DFT results

compound, symmetry, case, measured, theory, remark, result
AlSiO3, No. 162, +0.5% isotropic strain within the (0001) plane, -, r²SCAN, -, directionally averaged hole effective mass (harmonic mean) 0.860 mₑ; strain energy E_s 0.640 meV per atom; mean in-plane stress σ_∥ (positive = tensile) 2.180 GPa
TlAgMnSnI6, No. 146, -, -, MS2, -, directionally averaged hole effective mass (harmonic mean) 0.644 mₑ; maximum atom-resolved spin moment 4.337 μ_B
InGaNAs, Pmm2, -, -, HSE06, -, theoretical band-gap energy 0.00 eV
Li2CaY3S6, No. 12, -, -, vdW-DF-cx, -, electronic density of states near the Fermi level (within about 0.4 eV) 0.218 states/eV per atom
RbReF6, No. 166, -, -, optB86b-vdW, doubtful: it includes the strain energy of another functional's geometry, formation energy per atom -2.45 eV per atom
Rb3RhO4, I4/mmm, -, -, MACE-MPA-0 (machine-learned potential), -, V/N 20.6 A^3/atom
Pb7Bi2, No. 162, -1.6% isotropic strain within the (0001) plane, -, r²SCAN, -, D_calc 11.17 g cm⁻³; strain along the (0001) plane normal 1.512 %
In3Ga5As8, No. 160, pressure: 1 GPa, -, WC, -, theoretical band-gap energy 0.00 eV
BaAg2PbSSe3, No. 8, -, -, LDA, doubtful: it includes the strain energy of another functional's geometry, formation energy per atom -0.59 eV per atom
Zr2InB, R-3m, -, -, r²SCAN, -, D_calc 6.508 g cm⁻³; average nearest-neighbor distance ⟨d_NN⟩ 2.586 Å; unit cell dimension a 3.453 Å; lattice parameter c 22.84 Å; avg. NN distance at the In site (6 neighbors) 3.203 Å
CuCN, P6mm, +2.4% biaxial strain in the (11-20) plane, unstrained CuCN (monoclinic): density 2.9 g/cm³, r²SCAN, -, unit cell dimension a 3.432 Å; lattice parameter c 4.898 Å; D_calc 3.029 g cm⁻³; average nearest-neighbor distance ⟨d_NN⟩ 1.400 Å; shortest N–X distance (X in the first shell) 1.169 Å; longest N bond length in the first coordination shell 1.169 Å
LaHfNO2, Pmma, -, -, AM05, doubtful: it includes the strain energy of another functional's geometry, formation energy per atom -2.70 eV per atom
PtPd2Tl, No. 123, -, -, MS-B86bl, -, electronic density of states near the Fermi level (within about 0.2 eV) 0.884 states/eV per atom; average v_F 3.274 10⁵ m/s
Ca3FeNb2O9, No. 164, -, -, r²SCAN, -, formation energy per atom -2.86 eV per atom
Pb2SnSeTe2, Immm, -, -, GGA-PBEsol, -, lowest optical phonon frequency at Γ (imaginary shown as negative) -70.19 1/cm
LaGeTe3, No. 162, -, -, MACE-MPA-0+D3(BJ) (machine-learned potential), -, VRH shear modulus G 11.95 GPa; modulus of elasticity (Hill average) 31.41 GPa; c11 48.48 GPa; c12 16.25 GPa; c13 19.61 GPa; c33 45.00 GPa